When gaseous GeHMeCl (name: chlorohydrido(methyl)germanium) is calculated with G0W0@ωB97X-D3(BJ)//ωB97X-D3(BJ) (remark: not checked against measurements), the binding energy of occupied level 1 (counted from the highest, with levels of like energy grouped) is 8.6 eV, the binding energy of occupied level 2 (counted from the highest, with levels of like energy grouped) is 11.1 eV, the binding energy of occupied level 3 (counted from the highest, with levels of like energy grouped) is 11.7 eV, the binding energy of occupied level 4 (counted from the highest, with levels of like energy grouped) is 12.0 eV, the binding energy of occupied level 5 (counted from the highest, with levels of like energy grouped) is 12.4 eV and the binding energy of occupied level 6 (counted from the highest, with levels of like energy grouped) is 12.6 eV.
We ran G0W0@ωB97X-D3(BJ)//ωB97X-D3(BJ) on gaseous CO (name: carbon monoxide) and found that its binding energy of occupied level 1 (counted from the highest, with levels of like energy grouped) is 14.2 eV, its binding energy of occupied level 2 (counted from the highest, with levels of like energy grouped) is 17.1 eV and its binding energy of occupied level 3 (counted from the highest, with levels of like energy grouped) is 20.0 eV.
When gaseous Hf(CH2tBu)Cl3 (name: trichloro(neopentyl)hafnium) is calculated with G0W0@ωB97X-D3(BJ)//ωB97X-D3(BJ) (remark: not checked against measurements), the binding energy of occupied level 1 (counted from the highest, with levels of like energy grouped) is 9.9 eV, the binding energy of occupied level 2 (counted from the highest, with levels of like energy grouped) is 11.7 eV, the binding energy of occupied level 3 (counted from the highest, with levels of like energy grouped) is 11.8 eV, the binding energy of occupied level 4 (counted from the highest, with levels of like energy grouped) is 12.0 eV, the binding energy of occupied level 5 (counted from the highest, with levels of like energy grouped) is 12.2 eV and the binding energy of occupied level 6 (counted from the highest, with levels of like energy grouped) is 12.7 eV.
We ran G0W0@ωB97X-D3(BJ)//ωB97X-D3(BJ) on gaseous Ag(O2CH) (name: (formato)silver) (remark: not checked against measurements) and found that its binding energy of occupied level 1 (counted from the highest, with levels of like energy grouped) is 9.8 eV, its binding energy of occupied level 2 (counted from the highest, with levels of like energy grouped) is 10.4 eV, its binding energy of occupied level 3 (counted from the highest, with levels of like energy grouped) is 10.6 eV, its binding energy of occupied level 4 (counted from the highest, with levels of like energy grouped) is 12.9 eV, its binding energy of occupied level 5 (counted from the highest, with levels of like energy grouped) is 13.2 eV and its binding energy of occupied level 6 (counted from the highest, with levels of like energy grouped) is 14.4 eV.
We ran G0W0@ωB97X-D3(BJ)//ωB97X-D3(BJ) on gaseous MoHCl3 (name: trichlorohydridomolybdenum) (remark: not checked against measurements) and found that its binding energy of occupied level 1 (counted from the highest, with levels of like energy grouped) is 9.3 eV, its binding energy of occupied level 2 (counted from the highest, with levels of like energy grouped) is 12.1 eV, its binding energy of occupied level 3 (counted from the highest, with levels of like energy grouped) is 12.4 eV, its binding energy of occupied level 4 (counted from the highest, with levels of like energy grouped) is 12.4 eV, its binding energy of occupied level 5 (counted from the highest, with levels of like energy grouped) is 12.7 eV and its binding energy of occupied level 6 (counted from the highest, with levels of like energy grouped) is 12.8 eV.
We ran G0W0@ωB97X-D3(BJ)//ωB97X-D3(BJ) on gaseous La(NH2)(NMe2)2 (name: amidobis(dimethylamido)lanthanum) (remark: not checked against measurements) and found that its binding energy of occupied level 1 (counted from the highest, with levels of like energy grouped) is 7.4 eV, its binding energy of occupied level 2 (counted from the highest, with levels of like energy grouped) is 7.8 eV, its binding energy of occupied level 3 (counted from the highest, with levels of like energy grouped) is 8.5 eV, its binding energy of occupied level 4 (counted from the highest, with levels of like energy grouped) is 9.8 eV, its binding energy of occupied level 5 (counted from the highest, with levels of like energy grouped) is 11.0 eV and its binding energy of occupied level 6 (counted from the highest, with levels of like energy grouped) is 12.6 eV.
When gaseous MoOClI (name: chloroiodooxomolybdenum) is calculated with G0W0@ωB97X-D3(BJ)//ωB97X-D3(BJ) (remark: not checked against measurements), the binding energy of occupied level 1 (counted from the highest, with levels of like energy grouped) is 9.1 eV, the binding energy of occupied level 2 (counted from the highest, with levels of like energy grouped) is 9.9 eV, the binding energy of occupied level 3 (counted from the highest, with levels of like energy grouped) is 10.3 eV, the binding energy of occupied level 4 (counted from the highest, with levels of like energy grouped) is 10.4 eV, the binding energy of occupied level 5 (counted from the highest, with levels of like energy grouped) is 11.2 eV and the binding energy of occupied level 6 (counted from the highest, with levels of like energy grouped) is 11.4 eV.
When gaseous RuO2Br (name: bromodioxoruthenium) is calculated with G0W0@ωB97X-D3(BJ)//ωB97X-D3(BJ) (remark: not checked against measurements), the binding energy of occupied level 1 (counted from the highest, with levels of like energy grouped) is 10.4 eV, the binding energy of occupied level 2 (counted from the highest, with levels of like energy grouped) is 10.4 eV, the binding energy of occupied level 3 (counted from the highest, with levels of like energy grouped) is 11.5 eV, the binding energy of occupied level 4 (counted from the highest, with levels of like energy grouped) is 12.4 eV, the binding energy of occupied level 5 (counted from the highest, with levels of like energy grouped) is 12.8 eV and the binding energy of occupied level 6 (counted from the highest, with levels of like energy grouped) is 12.8 eV.
We ran G0W0@ωB97X-D3(BJ)//ωB97X-D3(BJ) on gaseous Sc(NCO)3 (name: tris(isocyanato)scandium) (remark: not checked against measurements) and found that its binding energy of occupied level 1 (counted from the highest, with levels of like energy grouped) is 11.0 eV, its binding energy of occupied level 2 (counted from the highest, with levels of like energy grouped) is 11.5 eV, its binding energy of occupied level 3 (counted from the highest, with levels of like energy grouped) is 15.8 eV, its binding energy of occupied level 4 (counted from the highest, with levels of like energy grouped) is 16.0 eV, its binding energy of occupied level 5 (counted from the highest, with levels of like energy grouped) is 16.6 eV and its binding energy of occupied level 6 (counted from the highest, with levels of like energy grouped) is 17.7 eV.
We ran G0W0@ωB97X-D3(BJ)//ωB97X-D3(BJ) on gaseous GaCl(NH2) (name: amidochlorogallium) (remark: not checked against measurements) and found that its binding energy of occupied level 1 (counted from the highest, with levels of like energy grouped) is 8.8 eV, its binding energy of occupied level 2 (counted from the highest, with levels of like energy grouped) is 10.3 eV, its binding energy of occupied level 3 (counted from the highest, with levels of like energy grouped) is 11.6 eV, its binding energy of occupied level 4 (counted from the highest, with levels of like energy grouped) is 11.8 eV, its binding energy of occupied level 5 (counted from the highest, with levels of like energy grouped) is 12.6 eV and its binding energy of occupied level 6 (counted from the highest, with levels of like energy grouped) is 13.1 eV.
We ran G0W0@ωB97X-D3(BJ)//ωB97X-D3(BJ) on gaseous CFI (name: fluoroiodomethylene) and found that its binding energy of occupied level 1 (counted from the highest, with levels of like energy grouped) is 9.9 eV, its binding energy of occupied level 2 (counted from the highest, with levels of like energy grouped) is 10.7 eV, its binding energy of occupied level 3 (counted from the highest, with levels of like energy grouped) is 10.7 eV, its binding energy of occupied level 4 (counted from the highest, with levels of like energy grouped) is 15.7 eV and its binding energy of occupied level 5 (counted from the highest, with levels of like energy grouped) is 18.3 eV.
When gaseous SnHBr (name: bromohydridotin) is calculated with G0W0@ωB97X-D3(BJ)//ωB97X-D3(BJ), the binding energy of occupied level 1 (counted from the highest, with levels of like energy grouped) is 9.2 eV.
We ran G0W0@ωB97X-D3(BJ)//ωB97X-D3(BJ) on gaseous SbO2(OH) (name: hydroxodioxoantimony) and found that its binding energy of occupied level 1 (counted from the highest, with levels of like energy grouped) is 11.6 eV.
When gaseous GaMe2(Me-amd) (name: (N,N'-dimethylacetamidinato)dimethylgallium) is calculated with G0W0@ωB97X-D3(BJ)//ωB97X-D3(BJ), the binding energy of occupied level 1 (counted from the highest, with levels of like energy grouped) is 8.0 eV.
When gaseous MoCp(CO)3 (name: tricarbonyl(cyclopentadienyl)molybdenum) is calculated with G0W0@ωB97X-D3(BJ)//ωB97X-D3(BJ) (remark: not checked against measurements), the binding energy of occupied level 1 (counted from the highest, with levels of like energy grouped) is 7.7 eV, the binding energy of occupied level 2 (counted from the highest, with levels of like energy grouped) is 8.0 eV, the binding energy of occupied level 3 (counted from the highest, with levels of like energy grouped) is 9.8 eV, the binding energy of occupied level 4 (counted from the highest, with levels of like energy grouped) is 10.1 eV, the binding energy of occupied level 5 (counted from the highest, with levels of like energy grouped) is 13.3 eV and the binding energy of occupied level 6 (counted from the highest, with levels of like energy grouped) is 13.7 eV.
We ran G0W0@ωB97X-D3(BJ)//ωB97X-D3(BJ) on gaseous ZnMe(CF3) (name: methyl(trifluoromethyl)zinc) and found that its binding energy of occupied level 1 (counted from the highest, with levels of like energy grouped) is 10.6 eV.